Calculated properties

When P substituting for Se (next to 3 Mo) in NbMoS3Se (Cm) (1 in 6) is calculated with DFT-LDA, the density of states within about 0.4 eV of the Fermi level is 0.455 states/eV per atom, the net spin moment of the cell is 0.000 μB and the largest spin moment on one atom is 0.000 μB. When a Pb-for-Al substitution (Pb(Al)) in ordered Mg₃Ga₀.₅Al₀.₅ (P4/mmm) (1 out of 4) is calculated with GGA-PBEsol, the density of states within about 0.4 eV of the Fermi level is 0.401 states/eV per atom. When a neutral Pt-site vacancy (V(Pt)) (site 1 of 3) in IrPt₃Ge₄ (Pm) (vs. pure elements, 32 atoms/cell) is calculated with HSE (remark: doubtful: it includes the strain energy of another functional's geometry), the formation energy is 1.7 eV. When a ScMoO₄F(001) slab (C2/m) (14.8 Å thick) is calculated with HSE, the electron affinity is 4.7 eV. When a MgHfZn₂(110) slab (Fm3̄m) (6.9 Å thick) is calculated with GGA-PBEsol, the theoretical band gap is 0.0 eV. We ran r²SCAN on a neutral Cs-site vacancy (V(Cs)) in Cs₂AgAs (Cmcm) (vs. pure elements, 32 atoms/cell) and found that its formation energy is 1.4 eV. When a neutral O-site vacancy (V(O)) (site 4 of 4) in MgTiNb₂O₈ (C2) (vs. pure elements, 24 atoms/cell) is calculated with HSE (remark: doubtful: it includes the strain energy of another functional's geometry), the formation energy is 5.1 eV. When Zn substituting for Ga in BaIrGa2 (P63/mmc) (1 in 16) is calculated with vdW-DF3-opt2, the substitution energy is 0.5 eV. We ran r²SCAN on a Fe-for-Nb substitution (Fe(Nb)) in Nb₂C (P3̄m1) (1 out of 18) and found that its lattice constant a is 3.115 Å, its lattice constant c is 4.948 Å, its mean distance from the doped site to its 3 nearest neighbours is 2.025 Å and its change in volume per atom is -1.816 %. When SrRh₂Ga₂ (I4/mmm) is calculated with GGA-PBEsol (remark: without LO-TO splitting), the highest zone-center phonon is 257 cm-1. We ran HSE on a neutral Sb-site vacancy (V(Sb)) (site 5 of 6) in a sheet of Sb₆S₄Se₂Te₃ (periodic cell with 30 atoms) (remark: doubtful) and found that its work function is 4.6 eV. When an As-for-S substitution (As(S)) (site 4 of 6) in CdS (Cm) (1 out of 24) is calculated with GGA-PBEsol (remark: doubtful: the moment doesn't fit the electron count, so bands are partly filled on this k-mesh), the net spin moment of the cell is 0.556 μB and the largest spin moment on one atom is 0.180 μB. When TiAl₃ (I4/mmm) is calculated with r²SCAN+rVV10, the density of states within about 0.4 eV of the Fermi level is 0.355 states/eV per atom. We ran GGA-PBEsol on a neutral I-site vacancy (V(I)) in ordered Mg₀.₅Hg₀.₅I (P6₃/mmc) (vs. pure elements, 32 atoms/cell) and found that its formation energy is 3.2 eV. When a Sb-for-Se substitution (Sb(Se)) (next to 3 Nb) in NbMoS₂Se₂ (P3m1) (1 out of 8) is calculated with r²SCAN+rVV10, the density of states within about 0.4 eV of the Fermi level is 0.303 states/eV per atom. When an ordered Si₀.₅Ge₀.₅(001) slab (Fmmm) (14.6 Å layer with hydrogen surface passivation) is calculated with HSE, the electron affinity is 3.6 eV. We ran HSE on an AuCu₄(110) slab (I4/mmm) (5.8 Å thick) and found that its theoretical band gap is 0.0 eV. We ran r²SCAN+D3(BJ) on a Ti₃AlO(110) slab (Cmcm) (5.8 Å thick) and found that its theoretical band gap is 0.0 eV. We ran MS1 on Ni₅Pd₃Cu₄Sn₄ (Pmmm) and found that its density of states within about 0.4 eV of the Fermi level is 0.536 states/eV per atom. When a Rb-for-Ba substitution (Rb(Ba)) in BaAuGe (P6₃/mmc) (with 5.56% rubidium) is calculated with DFT-LDA, the density of states within about 0.4 eV of the Fermi level is 0.720 states/eV per atom. We ran r²SCAN on MgZn₃Si₂O₈ (C2) and found that its theoretical widest gap near the Fermi level is 3.667 eV and its theoretical gap between filled and empty levels is 3.667 eV. When neutral Ag on the Mg site (Ag(Mg)) in Mg₂Sc₃Ag₃ (P1̄) (periodic cell with 32 atoms) is calculated with r²SCAN, the mean outward shift of the defect site's first shell of neighbours is -0.051 Å and the largest shift of a host atom is 0.115 Å. When a neutral P-site vacancy (V(P)) in Sc₇P₃ (P6₃mc) (periodic cell with 40 atoms) is calculated with HSE, the density of states within about 0.4 eV of the Fermi level is 0.652 states/eV per atom. We ran vdW-DF-cx on a Pt-for-Ni substitution (Pt(Ni)) (14-fold site) in Ni₂Ge (P6₃/mmc) (1 out of 24) and found that its density of states within about 0.4 eV of the Fermi level is 0.578 states/eV per atom.